Computed values

Rh6NiAl5 (010) (Cmmm), thickness t = 12.6 Å / HISS / calculated bandgap: 0.00 eV
Mg3Y2Au2 (Cmmm) / PBEsol / atomic volume: 23.5 Å³ per atom
ZrMnIrSi (F-43m) / SevenNet-l3i5 (machine-learned potential) / atomic volume: 14.6 Å³ per atom
Ti2Mo (I4/mmm) / PET-OMAD-S (machine-learned potential) / atomic volume: 15.9 Å³ per atom
RhAl3 (P63/mmc), (11-20) surface, 4.3 Å film / MS0 (remark: doubtful) / density of states N(E) averaged over approximately E_F ± 0.2 eV: 0.328 states/eV per atom
Th2Ge (101) (I4/mcm), thickness t = 11.6 Å / N12 / WF: 2.69 eV
TaNb4Mn5 (110) (P4/mmm), thickness t = 8.6 Å / PBEsol / magnetization M: 0.28 μB/atom
Ir3InAl2 (110) (P4/mmm), thickness t = 6.3 Å / HSE06 (remark: doubtful: it includes the strain energy of another functional's geometry) / surface energy per unit area: 2.16 J/m²
Mo6ScCo17 (C2) / r2SCAN+rVV10 / density of states N(E) averaged over approximately E_F ± 0.4 eV: 0.954 states/eV per atom
MgYRh (Pnma) / r2SCAN+SOC / density of states N(E) averaged over approximately E_F ± 0.4 eV: 0.502 states/eV per atom
MgZnS2 (010) (Pnma), thickness t = 3.7 Å / LDA (remark: doubtful: the cells may differ in a second way, such as a distortion that only some of them made, so their differences needn't come from the stated change) / ionisation energy: 6.67 eV
Pd5AgSn3 (11-20) (P6_3/mcm), thickness t = 7.9 Å / LDA / WF: 4.66 eV